## RuCoAl2 in Cmmm
r2SCAN results
length of lattice vector a: 5.793 Å
b: 11.62 Å
lattice parameter c: 2.938 Å
calculated density: 7.189 g/cc
average nearest-neighbour interatomic distance: 2.497 Å

## CsYS2 in R-3m
r2SCAN results
length of lattice vector a: 4.088 Å
lattice parameter c: 24.18 Å
calculated density: 4.071 g/cc
average nearest-neighbour interatomic distance: 2.955 Å